Calculated properties

Crystal & Space group & Case & Theory & Remark & Result \\
\hline
YbCo$_2$Si$_2$ & Fmmm & - & HSE & - & electronic density of states near the Fermi level (within about 0.4 eV) 0.354 states/eV per atom \\
LaF2I & R-3m & neutral F vacancy (6-fold site), 32-atom cell & DFT-LDA & - & total magnetization of the cell 1 Bohr magnetons; highest spin moment of any atom 0.334 Bohr magnetons \\
Hf$_3$N$_2$ & R$\bar{3}$c & - & r²SCAN & - & mean atomic volume 13.7 Å³/atom \\
Ba$_2$Au$_4$Ga$_3$Sb & C222 & Ba-site Ca, 1 of 6 replaced & HSE & - & substitution energy E$_{sub}$ 0.42 eV \\
Tl$_2$SeBr$_6$ & I4/m & (101) slab, film 17.7 angstroms in thickness & r²SCAN & - & E$_{vac}$ − E$_{CBM}$ 4.81 eV \\
Cs$_2$Li$_2$ThSe$_4$ & C2/m & - & TM & - & computed largest spacing between adjacent energy levels near the Fermi level 2.120 eV; computed energy separation between the highest filled and lowest empty states 2.120 eV \\
AgCd$_2$GaSe$_4$ & I$\bar{4}$2m & - & HSE & - & mean atomic volume 27.1 Å³/atom \\
BaMg$_5$Pt$_2$ & Immm & - & r2SCAN+SOC & doubtful: it includes the strain energy of another functional's geometry & E$_f$ -0.59 eV per atom \\
YZrGe & P4/nmm & (100) slab, film 8.3 angstroms in thickness & GGA-PBEsol & - & electronic density of states near the Fermi level (within about 0.2 eV) 1.041 states/eV per atom \\
Ge3Si2C & Cm & - & HSE & - & computed bandgap energy 0.00 eV \\
TiTa$_2$NbMo$_4$ & R$\bar{3}$m & - & GGA-PBEsol & - & electronic density of states near the Fermi level (within about 0.4 eV) 0.961 states/eV per atom \\
TaRh2Ga & P4/mmm & neutral Rh-on-Ta antisite, 32-atom cell & HSE & - & electronic density of states near the Fermi level (within about 0.4 eV) 0.321 states/eV per atom \\